C<sub>3</sub>GeSi<sub>3</sub>Sn (P3m1) by DFT (LDA) -> density of states within about 0.4 eV of the Fermi level 0.137 states/eV per atom
HfSnO4 (P21/c), (010) surface, 4.8 Å film by DFT-PBEsol -> electron affinity 5.41 eV
ordered Zr<sub>0.5</sub>Ti<sub>0.5</sub>O<sub>2</sub> (P2<sub>1</sub>/m), (010) slab, 7.2 Å thin film by MACE-MPA-0 (machine-learned potential) -> surface energy 0.62 J/m²
AgCoO2 (R-3m), (11-20) surface, 5.7 Å film by DFT (r2SCAN) -> electron affinity 4.21 eV
CoFe (Cmmm), (010) slab, 15.9 Å thin film by DFT-PBEsol -> net moment 2.17 μB per atom
ordered W<sub>1.5</sub>Mo<sub>0.5</sub>TaBP (Pm) by DFT-PBE -> calculated band gap 0.00 eV
ordered Hg<sub>0.5</sub>Zn<sub>0.5</sub>Se<sub>0.5</sub>Te<sub>0.25</sub>S<sub>0.25</sub> (R3m) by Stillinger-Weber (force field) -> bulk modulus 67 GPa
1T-niobium disulfide (P-3m1), neutral vacancy on the S sublattice (V<sub>S</sub>), biaxial ε<sub>∥</sub> = +1% on (0001), 27 atoms/cell by PBE+D3(BJ) -> mean outward shift of the defect site's first shell of neighbours 0.367 Å, largest shift of a host atom 0.393 Å
Ge<sub>4</sub>Si<sub>7</sub>Sn (P1), substitutional Sb impurity at the Ge site (Sb<sub>Ge</sub>) (site 1 of 4), 1 in every 8 substituted by DFT-PBE (remark: doubtful) -> substitution energy 0.84 eV
PdPtS<sub>2</sub>Se<sub>2</sub> (P-1), sheet, layer count 2 by rev-vdW-DF2 -> ionization potential 5.41 eV
SrCaH4 (Pmc21), (010) surface, 6.9 Å film by HSE06+D3(BJ) -> electron affinity 1.01 eV
ordered W<sub>0.5</sub>Mo<sub>0.5</sub>Se<sub>2</sub> (P-3m1), neutral Se on the Mo site (Se<sub>Mo</sub>), 36-atom supercell by PBE+D3(BJ) (remark: doubtful) -> net spin moment of the cell 0.105 μB, largest spin moment on one atom 0.029 μB
InN<sub>3</sub>Sc<sub>2</sub> (C2/m), (100) slab, 4.8 Å thin film by DFT-PBE -> calculated band gap 0.00 eV
ordered In<sub>0.4</sub>Al<sub>0.6</sub>P<sub>0.8</sub>As<sub>0.2</sub> (R3m) by PET-OMat-S+D3(BJ) (machine-learned potential) -> bulk modulus 75 GPa
Sb2SeTe2 (R3m), sheet, 2 layers by hybrid DFT (HSE06) (remark: doubtful) -> electron affinity 4.08 eV
LuAP (R32) by DFT (LDA) -> lattice constant a 5.215 Å, lattice constant c 13.64 Å, density 7.750 g/cm³, mean distance to the nearest neighbour 1.978 Å, mean distance from Lu to its 6 nearest neighbours 2.196 Å [lab value: LuAlO3 (Pnma): density = 8.4 g/cm³ (298 K, Ce-activated)]